Within PET-OMAD-S (machine-learned potential), In3GaPAs3 in R3m is found to have a bulk modulus B of 58 GPa.